First-principles data

Mg3CdV2F12 [Cmm2], (110) surface; r²SCAN+U; surface energy: 0.82 J/m²
BeTe [Pnnm]; r²SCAN+rVV10; V/N: 23.5 Å³ per atom
Cd₄TeS₃ [R3m]; r²SCAN+rVV10; crystal density: 5.14 g/cc; signed distance to the hull of all other phases (positive above): 39 meV per atom; atomization energy per atom: 2.81 eV atom⁻¹
Lu5MgAl5SiO18 [P21]; r2SCAN meta-GGA; crystal density: 7.74 g/cc; signed distance to the hull of all other phases (positive above): 58 meV per atom; atomization energy per atom: 6.71 eV atom⁻¹